First-principles data

According to r2SCAN, a neutral selenium vacancy in rhombohedral Ca4Al2As2Se3 (No. 166) (Se-rich regime) has a formation energy E_f of 5.07 eV. According to r2SCAN, a (01-11)-oriented trigonal ditantalum nitride surface (No. 164) has a vacuum work function of 3.76 eV. According to r2SCAN, tetragonal TaNbReIn (No. 129) has a cell volume per atom of 18.6 Å³/atom. At the r2SCAN level, the (010) surface of MgGe3O7 (P-1) shows an E_vac − E_VBM of 7.91 eV. At the r2SCAN+rVV10 level, CsKAgSeCl (Cmc21) shows a density of 4.09 g/cm^3, an E_hull (compound itself excluded from the hull) of 35 meV/atom and an atomization energy per atom of 3.15 eV atom⁻¹. According to r2SCAN+rVV10, triclinic MnZn7In15Sn8BiSb32 (No. 1) (remark: the magnetic order is undecided) has a net spin moment of 0.00 μ_B/atom. At the r2SCAN level, a (011)-oriented orthorhombic trinickel boride surface (No. 62) (non-spin-polarized) shows an E_surf of 2.49 J/m². According to r2SCAN, trigonal lithium stannate (No. 151) has a net spin moment of 0.00 μ_B/atom. At the HSEsol level, Ba3PtO4 (Pmm2) shows a cell volume per atom of 17.9 Å³/atom. According to r2SCAN, against HSE06's band edges, an interstitial copper atom in orthorhombic AlSiCN (No. 31) has a depth of the donor charge transition level from the CBM of 0.78 eV and a depth of the deepest CTL from the closest band edge of 0.78 eV. According to r2SCAN+rVV10, the (103) surface of Mg3Rh2Cu2CdSb4 (P-4m2) has an E_surf of 1.24 J/m². According to HSE06, trigonal GaGeS2 (No. 164) has a calculated band gap E_g of 0.74 eV. According to r2SCAN, Zr11C8 (C2/m) has a bulk modulus of 137 GPa. At the r2SCAN level, rhombohedral Mg2Cu3Ga (No. 166) shows an elastic shear modulus of 63 GPa and a tensile modulus of 156 GPa. At the r2SCAN+rVV10 level, a (011)-oriented orthorhombic In3SbSe3 surface (No. 62) shows an E_surf of 0.58 J/m². According to HSE06, triclinic Sr12BiTa7O32 (No. 1) has a calculated band gap E_g of 3.89 eV.